First-principles data

| crystal | space group | case | method | driving force (−ΔE) for reaction with solid Si [eV per Si atom] | first-step mass gain due to Si uptake [%] |
|---|---|---|---|---|---|
| MnZr₂Se₄ | C2/m, No. 12 | species: Si | r²SCAN | 0.51 | 1.8 |